1. bond cleavage in Mo(NH)(CO)3* yielding MoN(CO)3* and H* on the Mo/N-terminated (001) facet of β-phase Mo2N: r²SCAN+rVV10//rev-vdW-DF2 (remark: the same calculation in rev-vdW-DF2 missed its lab check) activation barrier from the adsorbed reactant 1.53 eV
2. the reaction AlHI2* → AlI2* + H* on Al-terminated θ-CuAl2(001): optB88-vdW//rev-vdW-DF2 (remark: the same calculation in rev-vdW-DF2 missed its lab check) activation barrier from the adsorbed reactant 0.48 eV, energy of the transition state relative to the gas-phase reactant -1.58 eV
3. CNC(CH3)(O)NC(a) → CH3C(O)NC(a) + CN(a) on the rhodium (111) surface: optB88-vdW//rev-vdW-DF2 (remark: the same calculation in rev-vdW-DF2 missed its lab check) activation barrier from the adsorbed reactant 0.03 eV
4. the reaction HF* → F* + H* on Si-terminated C54-TiSi2(111): optB88-vdW//rev-vdW-DF2 (remark: the same calculation in rev-vdW-DF2 missed its lab check) activation barrier from the adsorbed reactant 0.28 eV, energy of the transition state relative to the gas-phase reactant 0.06 eV
5. CHCHCHCHCHC* → CHCHCHC* + C2H2* on Al-terminated γ-TiAl(110): optB88-vdW//rev-vdW-DF2 (remark: the same calculation in rev-vdW-DF2 missed its lab check) activation barrier from the adsorbed reactant 0.89 eV
6. *C2H5 → *CH3CH + *H on the Al/Ni-terminated NiAl(110) facet: RPBE//rev-vdW-DF2 activation barrier from the adsorbed reactant 1.00 eV
7. reaction RuO4* → RuO3* + O* on Al-terminated RuAl(100) precovered with 2.8 CH3 per nm², surface cell area 1.07 nm²: rev-vdW-DF2 (remark: this method missed its lab check on clean surfaces' barriers; the surface itself rearranges; the barrier may be too high, as the path starts above the reactants' lowest state) activation barrier from the adsorbed reactant 0.94 eV
8. *AlHCl → *AlH + *Cl on the Al/Ir-terminated IrAl(110) facet: rev-vdW-DF2 (remark: this method missed its lab check; a bond is so stretched that an adsorbate may be little more than its pieces) activation barrier from the adsorbed reactant 1.09 eV